DFT results

With DFT (LDA), we obtain for a free-standing 2D crystal of PtSSe (2L, parallel, top-layer Se over bottom-layer S) (remark: doubtful) an ionization energy of 6.38 eV.

Calculations on a free-standing 2D crystal of WS₂ (180°-twisted bilayer with S in the hollow position) with optB88-vdW yield an ionization energy of 5.57 eV.

Calculations on a free-standing 2D crystal of BN (bilayer, 180° twist, N on top of B) with r2SCAN+rVV10 yield an ionization energy of 6.08 eV.

Calculations on a free-standing 2D crystal of GeSb₂Se₄ with rev-vdW-DF2 (remark: doubtful) yield an ionization energy of 5.81 eV.

Calculations on a free-standing 2D crystal of BiSbSTe₂ (2L, parallel, top-layer Te over bottom-layer Sb) with r2SCAN+rVV10 (remark: doubtful) yield an ionization energy of 6.21 eV.

With DFT (LDA), we obtain for a free-standing 2D crystal of SnS₂ (bilayer, one layer rotated by 180°, S directly above S) an ionization energy of 6.90 eV.

With DFT (LDA), we obtain for a free-standing 2D crystal of MoSe₂ (bilayer, 180° twist, Se on top of Mo) an ionization energy of 5.30 eV.

Calculations on a sheet of ZrS2 (two layers, parallel, S over a deeper S) with rev-vdW-DF2 yield an ionization energy of 6.53 eV.

Calculations on a free-standing 2D crystal of WSTe with hybrid DFT (HSE06) (remark: doubtful) yield an ionization energy of 4.68 eV.

Calculations on a free-standing 2D crystal of Ga₂SeS (2L, parallel, top-layer S over bottom-layer Se) with HSE06@PBE (remark: doubtful) yield an ionization energy of 6.01 eV.

Calculations on a free-standing 2D crystal of BiSbTe₃ (bilayer, 180° twist, Te on top of Sb) with PBE+D3(BJ) yield an ionization energy of 4.81 eV.

Calculations on a free-standing 2D crystal of GeC (bilayer, 180° twist, C on top of Ge) with rev-vdW-DF2 yield an ionization energy of 5.08 eV.

Calculations on a free-standing 2D crystal of PtS₂ (bilayer, parallel stacking, S over S) with r2SCAN+D3(BJ)+SOC yield an ionization energy of 6.37 eV.

Calculations on a free-standing 2D crystal of VPO₃ (2L, θ = 0°, O aligned over a deeper O atom) with DFT (LDA) (remark: doubtful: the cells may be in different spin or electronic states, so their differences needn't come from the stated change) yield an ionization energy of 5.33 eV.

Calculations on a free-standing 2D crystal of InSe (bilayer, 180° twist, Se on top of In) with hybrid DFT (HSE06) yield an ionization energy of 6.09 eV.

Calculations on a free-standing 2D crystal of Bi₂Te₃ (2L, θ = 0°, Te aligned over a deeper Te atom) with hybrid DFT (HSE06) yield an ionization energy of 5.20 eV.

Calculations on a free-standing 2D crystal of WSeTe (2L, parallel, top-layer Te over bottom-layer Se) with optB88-vdW (remark: doubtful) yield an ionization energy of 5.56 eV.

With DFT (LDA), we obtain for a sheet of CdF2 (two layers, parallel, F over F) an ionization energy of 9.18 eV.

Calculations on a sheet of GaS (two layers, parallel, S over Ga) with vdW-DF-cx yield an ionization energy of 6.06 eV.

With rVV10, we obtain for a free-standing 2D crystal of PbSe (bilayer, one layer rotated by 180°, Pb directly above Pb) (remark: doubtful) an ionization energy of 6.10 eV.

Calculations on a free-standing 2D crystal of Bi₂S₃ (bilayer, parallel stacking, S over S) with r2SCAN+D3(BJ) yield an ionization energy of 6.49 eV.

With PBE0+D3(BJ)-ATM, we obtain for a sheet of InGaTe2 (two layers, turned 180°, Te over Te) (remark: doubtful) an ionization energy of 5.77 eV.

Calculations on a free-standing 2D crystal of InGaS₂ (bilayer, parallel stacking, S over S) with r2SCAN+D3(BJ) (remark: doubtful) yield an ionization energy of 6.71 eV.

With DFT (r2SCAN), we obtain for a free-standing 2D crystal of PbBr₂ an ionization energy of 7.34 eV.